crystal; space group; system; functional; surface energy [J/m2]
rhombohedral KInO2 (10-11) surface; R-3m, rhombohedral; -; r2SCAN; 0.82
Cd4BeS5; I-4; (132) surface; r2SCAN+rVV10; 0.62